Computed values

Crystal, Space group, Case, Method, "Near-Fermi-level density of states (DOS, window half-width ≈ 0.4 eV) [states/eV per atom]"
tetragonal TiV5Cr2, I4/mmm, -, LDA, 1.498
hexagonal La2Ni2GeAs, P-6m2, "Ce_{La} defect, 1 in 8", r²SCAN, 0.875